ReTa2 in I4/mmm, in the Ta2Cr lattice by HSE12 → bulk modulus 335 GPa
In6YLu in P4/mmm by PET-OMAD-S (machine-learned potential) → bulk modulus 61 GPa
MoTa in Fd-3m, in the WMo lattice by hybrid DFT (HSE06) → bulk modulus 305 GPa
Rh7Ag in Fm-3m by BEEF-vdW → bulk modulus 206 GPa
BiInRbH in R3m by PET-OMAD-S (machine-learned potential) → bulk modulus 20 GPa
MgCd2SSe2 in Cmc21 by PET-OMat-S (machine-learned potential) → bulk modulus 47 GPa
Co5InS8 in C2/m by MACE-MPA-0 (machine-learned potential) → bulk modulus 79 GPa
CrRuAs2 in Pmc21 by SevenNet-0 (machine-learned potential) → bulk modulus 121 GPa
LaSr3Se4 in Cmmm by MACE-MPA-0 (machine-learned potential) → bulk modulus 46 GPa
Au2CuSnTe4 in I-42m by DFT (r2SCAN) → bulk modulus 55 GPa
GaPtSr in P213 by PET-OMat-S (machine-learned potential) → bulk modulus 56 GPa
Co5Pd2Pt2 in C2/m by MACE-MPA-0 (machine-learned potential) → bulk modulus 203 GPa
LiCdAlTe3 in Cm by DFT (PBEsol) → bulk modulus 32 GPa
Co3Ge2Se2 in R-3m by MACE-MPA-0 (machine-learned potential) → bulk modulus 105 GPa
CrKS2O8 in P-3 by DFT (PBEsol) → bulk modulus 29 GPa
Zn2CdMgO4 in R3m by MACE-MPA-0 (machine-learned potential) → bulk modulus 106 GPa
AlCoPt in Pnma by DFT (PBEsol) → bulk modulus 193 GPa
Au3Mn2 in I4/mmm by DFT (PBEsol) → bulk modulus 146 GPa
SrNiGa6 in P4/mmm, on the lattice of CaNiGa6 by hybrid DFT (HSE06) → bulk modulus 84 GPa
MoLi2O4 in Fd-3m by vdW-DF-C09 → bulk modulus 73 GPa
MoTa2Si2 in P4/mbm by PET-OMat-S (machine-learned potential) → bulk modulus 208 GPa
Zr2Pt2GaAl in P-6m2 by PET-OMat-S (machine-learned potential) → bulk modulus 144 GPa
Mn2GeIn in P4/mmm by DFT-LDA → bulk modulus 150 GPa
Mn4ZnGaN2 in P-6m2 by PET-OMat-S (machine-learned potential) → bulk modulus 156 GPa